At the r²SCAN level, Sr$_{11}$Cu$_2$S$_7$ in R3m shows a crystal density of 3.50 g cm⁻³, an E$_{hull}$ (compound itself excluded from the hull) of 23 meV per atom, a cohesion energy of 4.13 eV per atom and a Fermi-level density of states of 0.26 per eV per atom.